Simulation summary

compound & method & n-type Fermi-level pinning position below the conduction band edge [eV] & lowest Fermi level attainable by p-type doping, referenced to the VBM [eV] & max(n-type doping limit below CBM, p-type doping limit above VBM) [eV] \\
\hline
spinel magnesium indium sulfide & the study of doping limits (r2SCAN+rVV10, against HSE06's band edges) & 0.20 & 1.31 & 1.31 \\